* NiAl (space group Pm-3m), adsorbed atomic Cl on the (110) surface, unreconstructed, with the step along [1-11], on the vicinal (5 4 -1) surface with terraces 10.5 Å wide, one Cl per 9.9 Å of step, with Cl at the step, bonded to 1 Ni of the step's edge, 1 Al of the terrace and 1 Ni of the terrace: PBEsol (remark: not checked against measurements; on a coarse k-mesh; may be a saddle) E − E(most stable step site) 0.56 eV